Calculated properties

Hf₆BSb₂ (P6̄2m) by r2SCAN meta-GGA => ω_p 2.44 eV, root-mean-square Fermi velocity 4.06 ×10⁵ m/s, interconnect figure of merit ρλ 35.2 ×10⁻¹⁶ Ω m², lowest free-carrier plasma energy 1.18 eV, largest intraband plasma frequency 3.89 eV, figure of merit ρλ along the optimal transport axis 14.0 ×10⁻¹⁶ Ω m²
BaAg2SnSeS3 (P1) by r²SCAN+rVV10 => modulus of elasticity in shear 16.7 GPa, E 44.2 GPa, lateral contraction ratio ν 0.32, theoretical density 5.27 g cm⁻³, bulk modulus (K) 38.0 GPa, A^U 0.53
Zn₂PdCa₆ (Immm) by r2SCAN meta-GGA => E_f -0.22 eV atom⁻¹
Cr2PdAu6 (C2/m) by r2SCAN meta-GGA => max. atomic-sphere spin moment m_s 3.72 Bohr magnetons
Ga₂Nb₄C (Fd3̄m) by r2SCAN meta-GGA => shortest Nb–C bond length 2.26 Å, shortest Nb–Ga bond length 2.66 Å
Ga₃LaCaO₇ (Cmm2) by r2SCAN meta-GGA => hole effective mass along the b axis 1.1 m0, hole effective mass along a 4.8 m0, effective mass of holes in the c direction 5.8 m0
PuCs₂Br₂Cl₄ (I4/mmm) by r²SCAN+rVV10 => unsigned on-site spin magnetic moment (Pu, w/ SOC) 3.87 Bohr magnetons
Sr3PtP4 (Immm) by r2SCAN meta-GGA => reflectance dip wavelength 400 nm, minimum reflectance of the dip 30 %
Pd2Au6Bi (C2/m) by r2SCAN meta-GGA => worst-axis ρ_0λ 19.7 ×10⁻¹⁶ Ω m²
La2Zn4AlSi3 (P-4m2) by r2SCAN meta-GGA => C11 129 GPa, C12 52.9 GPa, C13 66.4 GPa, C33 140 GPa, C44 59.2 GPa, C66 51.4 GPa
Bi₂Sc₆SbSe₃ (C2/m) by r2SCAN meta-GGA => bulk modulus B_0 74 GPa
Ta₄AmO₁₁ (P6₃22) by r2SCAN meta-GGA => μ_0M 0.39 T, DOS spin polarization at E_F 61 %
AlGa₂Pt₄Y (R3̄m) by r2SCAN meta-GGA => shortest Pt–Al bond length 2.48 Å, shortest Pt–Ga bond length 2.49 Å, shortest Y–Pt bond length 3.06 Å
Zr₂TeSe₂ (C2/c) by r2SCAN meta-GGA => L* value 62, color coordinate a* 1, b* value -8, chroma C* 8
Au₄Pd₅Ca₂ (Fmmm) by r2SCAN meta-GGA => real part of the dielectric function at 633 nm -3.5, dielectric loss factor ε″ at 633 nm wavelength 16
OsCoCe (Imma) by r2SCAN meta-GGA => L* value 82, color coordinate a* 0.00, b* value 1, chroma C* 1